{"compound": "CrAsS", "space_group": "Pmn21", "method": "GGA-PBE", "magnetization M [μB per atom]": 0.0}
{"compound": "AgCuO2", "space_group": "R3", "method": "r²SCAN", "magnetization M [μB per atom]": 0.0}